Calculated properties

According to r2SCAN+rVV10 with HSE06 band edges, the trigonal HfSe2(0001)/tetragonal Sr3Ti2O7(001) heterointerface has a valence band offset (HfSe2 relative to Sr3Ti2O7) of -0.18 eV and a conduction band offset (HfSe2 relative to Sr3Ti2O7) of -2.64 eV.
According to r2SCAN+rVV10 with HSE06 band edges, the orthorhombic Sb2S3(100)/tetragonal ZnGeP2(110) heterointerface has a valence band offset (Sb2S3 relative to ZnGeP2) of -0.52 eV and a conduction band offset (Sb2S3 relative to ZnGeP2) of -0.60 eV.
At the r2SCAN+rVV10 with HSE06 band edges level, the cubic BaO(100)/tetragonal AlInAs2(001) [zincblende (100)] heterointerface shows a valence band offset (BaO relative to AlInAs2) of -1.37 eV and a conduction band offset (BaO relative to AlInAs2) of 0.46 eV.
At the r2SCAN+rVV10 with HSE06 band edges level, R-3 CaSnO3(0001) on I4/mmm K2MgH4(001) shows a valence band offset (CaSnO3 relative to K2MgH4) of -2.22 eV and a conduction band offset (CaSnO3 relative to K2MgH4) of -2.02 eV.
According to r2SCAN+rVV10 with HSE06 band edges, the orthorhombic Sb2Se3(100)/α-Ge3N4(10-10) heterointerface has a valence band offset (Sb2Se3 relative to Ge3N4) of 0.42 eV and a conduction band offset (Sb2Se3 relative to Ge3N4) of -2.06 eV.
According to r2SCAN+rVV10 with HSE06 band edges, Ia-3 Dy2O3(110) on F-43m BN(110) (remark: 4f levels left out) has a valence band offset (Dy2O3 relative to BN) of -1.11 eV and a conduction band offset (Dy2O3 relative to BN) of -1.41 eV.
At the r2SCAN+rVV10 with HSE06 band edges level, the orthorhombic PtO2(010)/palmierite-type Sr3V2O8(01-12) heterointerface shows a valence band offset (PtO2 relative to Sr3V2O8) of 1.10 eV and a conduction band offset (PtO2 relative to Sr3V2O8) of -2.02 eV.
According to r2SCAN+rVV10 with HSE06 band edges, the orthorhombic CdP2(100)/orthorhombic PtF4(110) heterointerface has a valence band offset (CdP2 relative to PtF4) of 1.36 eV and a conduction band offset (CdP2 relative to PtF4) of 0.18 eV.
According to r2SCAN+rVV10 with HSE06 band edges, the cubic ZrO2(111)/cubic InSb(111)A heterointerface has a valence band offset (ZrO2 relative to InSb) of -4.22 eV and a conduction band offset (ZrO2 relative to InSb) of 0.69 eV.
At the r2SCAN+rVV10 with HSE06 band edges level, the tetragonal PdS(001)/SiC(110) (F-43m) heterointerface shows a valence band offset (PdS relative to SiC) of 0.44 eV and a conduction band offset (PdS relative to SiC) of -0.91 eV.
According to r2SCAN+rVV10 with HSE06 band edges, C2/c Y2SiO5(11-1) on Pnma Sr2Si(010) has a valence band offset (Y2SiO5 relative to Sr2Si) of -5.08 eV and a conduction band offset (Y2SiO5 relative to Sr2Si) of 0.68 eV.
At the r2SCAN+rVV10 with HSE06 band edges level, the hexagonal BN(0001)/rhombohedral RbSmS2(0001) heterointerface (remark: 4f levels left out) shows a valence band offset (BN relative to RbSmS2) of -3.27 eV and a conduction band offset (BN relative to RbSmS2) of -0.84 eV.
According to r2SCAN+rVV10 with HSE06 band edges, the trigonal GeO2(10-11)/trigonal SiO2(01-11) heterointerface has a valence band offset (GeO2 relative to SiO2) of -0.12 eV and a conduction band offset (GeO2 relative to SiO2) of -2.55 eV.
According to r2SCAN+rVV10 with HSE06 band edges, the cubic ZnS(110)/tetragonal MgSiAs2(100) heterointerface has a valence band offset (ZnS relative to MgSiAs2) of -1.12 eV and a conduction band offset (ZnS relative to MgSiAs2) of 0.53 eV.
At the r2SCAN+rVV10 with HSE06 band edges level, Cmc21 Ca3Ti2O7(100) on Pnma Ca2GeO4(010) shows a valence band offset (Ca3Ti2O7 relative to Ca2GeO4) of 1.39 eV and a conduction band offset (Ca3Ti2O7 relative to Ca2GeO4) of -0.03 eV.
At the r2SCAN+rVV10 with HSE06 band edges level, the cubic BP(111)B/hexagonal ZnO(0001)A heterointerface shows a valence band offset (BP relative to ZnO) of 2.27 eV and a conduction band offset (BP relative to ZnO) of 1.70 eV.